Calculated properties

P42/nmc tetragonal ZrO₂, Ga on 6.25% of cation sites, compensating O vacancies on 1.56% of O sites (clamped to the polar phase's (001) plane at 0% biaxial strain, in its own lowest orientation, one quasi-random Zr30Ga2O63 cell) was studied in HSE06 on r2SCAN+rVV10 geometries (remark: the same calculation in r2SCAN+rVV10 missed its lab check), where its energy referenced to the polar Pca21 film equals 4.4 meV per formula unit.
Gd-doped antipolar orthorhombic Pbca HfO₂ with 6.25% Gd on the cation sites and 1.56% charge-compensating O vacancies on the O sites (clamped to the polar phase's (111) plane at +1% biaxial strain, in its own lowest orientation, one quasi-random Hf30Gd2O63 cell) was studied in LDA (remark: not checked against measurements), where its energy referenced to the polar Pca21 film equals -10.1 meV per formula unit.
oxygen-deficient Hf₀.₅Zr₀.₅O₂ in the antipolar Pbca phase, with 1.56% of oxygen sites empty and no charge compensation (clamped to the polar phase's (001) plane at +2% biaxial strain, in its own lowest orientation, one quasi-random Hf16Zr16O63 cell) was studied in r2SCAN+rVV10 (remark: not checked against measurements), where its energy referenced to the polar Pca21 film equals -22.8 meV per formula unit.
Y-doped antipolar orthorhombic Pbca Hf₀.₅Zr₀.₅O₂ with 12.5% Y on the cation sites and 3.12% charge-compensating O vacancies on the O sites (clamped to the polar phase's (111) plane at 0% biaxial strain, in its own lowest orientation, one quasi-random Hf14Zr14Y4O62 cell) was studied in r2SCAN+rVV10 (remark: not checked against measurements), where its energy referenced to the polar Pca21 film equals -3.2 meV per formula unit.
Within LDA, Pca2₁ Hf₀.₅Zr₀.₅O₂ with 6.25% Mg on cation sites, compensated by vacancies on 3.12% of O sites (clamped to the polar phase's (111) plane at 0% biaxial strain, in its own lowest orientation, one quasi-random Hf15Zr15Mg2O62 cell) (remark: not checked against measurements) is found to have an energy referenced to the polar Pca21 film of 0.0 meV per formula unit.
Within HSE06 on r2SCAN+rVV10 geometries, Sc-doped antipolar orthorhombic Pbca Hf₀.₅Zr₀.₅O₂ with 12.5% Sc on the cation sites and 3.12% charge-compensating O vacancies on the O sites (clamped to the polar phase's (001) plane at 0% biaxial strain, in its own lowest orientation, one quasi-random Hf14Zr14Sc4O62 cell) (remark: not checked against measurements) is found to have an energy referenced to the polar Pca21 film of -1.2 meV per formula unit.
Within HSE06 on r2SCAN+rVV10 geometries, orthorhombic ZrO₂ (space group Pbca, antipolar) (clamped to the polar phase's (101) plane at +3% biaxial strain, in its own lowest orientation) (remark: not checked against measurements) is found to have an energy referenced to the polar Pca21 film of 3.9 meV per formula unit.
Pca2₁ ZrO₂ with 12.5% Ga on cation sites, compensated by vacancies on 3.12% of O sites (clamped to the polar phase's (001) plane at 0% biaxial strain, in its own lowest orientation, one quasi-random Zr28Ga4O62 cell) was studied in r2SCAN+rVV10 (remark: not checked against measurements; the polar phase is strongly distorted; the best-oriented polar phase is strongly distorted), where its energy referenced to the polar Pca21 film equals 0.0 meV per formula unit.
Within LDA, Pca2₁ Hf₀.₅Zr₀.₅O₂ with 3.12% Sr on cation sites, compensated by vacancies on 1.56% of O sites (clamped to the polar phase's (001) plane at 0% biaxial strain, in its own lowest orientation, one quasi-random Zr16Hf15SrO63 cell) (remark: not checked against measurements) is found to have an energy referenced to the polar Pca21 film of 0.0 meV per formula unit.
Be-doped antipolar orthorhombic Pbca ZrO₂ with 3.12% Be on the cation sites and 1.56% charge-compensating O vacancies on the O sites (clamped to the polar phase's (111) plane at 0% biaxial strain, in its own lowest orientation, one quasi-random Zr31BeO63 cell) was studied in LDA (remark: not checked against measurements), where its energy referenced to the polar Pca21 film equals -10.7 meV per formula unit.
orthorhombic Hf₀.₅Zr₀.₅O₂ (space group Pbca, antipolar) (clamped to the polar phase's (101) plane at +3% biaxial strain, in its own lowest orientation, one quasi-random Hf16Zr16O64 cell) was studied in LDA (remark: not checked against measurements), where its energy referenced to the polar Pca21 film equals -9.8 meV per formula unit.
Within r2SCAN+rVV10, tetragonal (P42/nmc) HfO2 with uncompensated vacancies on 3.12% of the O sites (clamped to the polar phase's (111) plane at +2% biaxial strain, in its own lowest orientation, Hf32O62 cell) (remark: this method missed its lab check; the tetragonal cell is distorted, and is tetragonal only on average) is found to have an energy referenced to the polar Pca21 film of 51.3 meV per formula unit.